Y2S3 (#62) was studied in r²SCAN, where its electron density of states mass equals 0.48 m_e, its effective density of conduction states at 300 K equals 8.5e+18 per cm³, its distance to the next conduction band equals 0.82 eV, its hole mass equals 0.80 m_e, its hole density of states mass equals 0.86 m_e and its effective density of valence states at 300 K equals 2e+19 per cm³.
Within r2SCAN+U, RbFeInF6 (#5) is found to have an electron density of states mass of 0.41 m_e, an effective density of conduction states at 300 K of 6.5e+18 per cm³, a distance to the next conduction band of its spin of 3.94 eV, a distance to the conduction bottom of the other spin of 0.13 eV, a hole density of states mass of 26 m_e and an effective density of valence states at 300 K of 3.4e+21 per cm³.